At the optB88-vdW//rev-vdW-DF2 level, NO adsorbed on the Mo (321) facet (remark: the same calculation in rev-vdW-DF2 missed its lab check on binding energies; some starts fell apart, so it may be short-lived) shows an adsorption free energy in the harmonic approximation at 200 °C and 10 Pa of -2.33 eV, an adsorption free energy in the harmonic approximation at 300 °C and 10 Pa of -2.08 eV and an adsorption free energy in the harmonic approximation at 400 °C and 10 Pa of -1.82 eV.